Simulation summary

- IrSeI (C2/m, #12): HSE06 theoretical band gap 1.57 eV
- Ac2NiO4 (Immm, #71): r²SCAN+U+rVV10 net spin moment 0.00 μ_B/atom
- Lu2YFe3Al3 (R-3m, #166): r2SCAN E_f -0.30 eV per atom
- SrSiF6 (P42/mcm, #132): HSE06 theoretical band gap 9.76 eV
- Rb2PdI5Br (P4212, #90): HSE06 theoretical minimum direct energy gap 0.95 eV
- K2TlReO6 (Fm-3m, #225): r2SCAN net spin moment 0.00 μ_B/atom
- HfOsIr (Pnma, #62): r2SCAN density 19.33 g cm⁻³, E_coh 7.73 eV per atom, density of states at the Fermi level 0.71 per eV per atom
- VTcBr6 (R3, #146): r²SCAN+rVV10 maximum magnetic moment on an individual atom 2.30 Bohr magnetons, net magnetization 0.00 T
- ThMgAl (I4/mmm, #139): r2SCAN bulk modulus K 65 GPa
- Sr2MnTcO6 (I4/mmm): r²SCAN+U mean atomic volume 12.1 Å³/atom
- Mn3CoN (Pm-3m, #221): r2SCAN mean atomic volume 12.1 Å³/atom
- Ti5Al2B4 (Immm, #71): r2SCAN mean atomic volume 11.9 Å³/atom
- AgInTe2 (Pna21, #33): HSE06 theoretical minimum direct energy gap 1.07 eV; vs experimental value: AgInTe2 (I-42d): smallest direct gap = 1.12 eV (300 K, absorption)
- NaHS (P21/m): PBE bulk modulus K 20 GPa
- SnAsPS (Pmn21, #31): r²SCAN+rVV10 E_hull (compound itself excluded from the hull) 51 meV atom⁻¹
- Ba2MgF6 (I4/mmm, #139): an optimally tuned hybrid (PBE-based) short-range HFX fraction α_SR (tuned) 40.4 %, spread of the Wannier function used for tuning 0.97 Å²
- Cs3Ag3Bi2 (R-3m, #166): r²SCAN with spin-orbit coupling VBM spin splitting (r2SCAN) 0.000 meV, Rashba spin-orbit coupling strength at the top of the valence band in r2SCAN 0.00 eV Å, conduction-band-edge spin splitting calculated with r²SCAN 0.000 meV, α_R (CBM, r2SCAN) 0.00 eV Å, ΔE_valley (VBM, r2SCAN) 0.000 meV
- PuZrN2 (I41/amd, #141): r2SCAN mean atomic volume 13.5 Å³/atom
- μ-Mo6Co7: PBE maximum magnetic moment on an individual atom 1.16 Bohr magnetons, net magnetization 0.14 T, abs((N_↑ − N_↓)/(N_↑ + N_↓)) at E_F 12 %, energetic preference for ferromagnetism over the lowest-lying alternative ordering 3 meV per magnetic atom
- BaAlBO4 (P63, #173): DD-r²SCANH with spin-orbit coupling energy by which the lowest direct gap exceeds the band gap with the DD-r2SCANH functional 0.10 eV
- MnSbF8 (P21, #4): r2SCAN density 3.55 g cm⁻³, E_hull (compound itself excluded from the hull) 23 meV atom⁻¹, E_coh 3.83 eV per atom
- olivine FePO4 (Pnma, #62): r²SCAN+rVV10 density 3.72 g cm⁻³, E_coh 5.46 eV per atom; vs experimental value: density = 3.672 g/cm³ (heterosite, calculated from X-ray cell)
- Li2MgZrO4 (I-4m2, #119): G0W0 with the Bethe-Salpeter equation (from r²SCAN) G0W0-BSE energy of the first direct exciton 5.34 eV, theoretical E_b of the optical-gap exciton 0.55 eV
- Sc5ZnGa (R3m, #160): r2SCAN E_f -0.28 eV per atom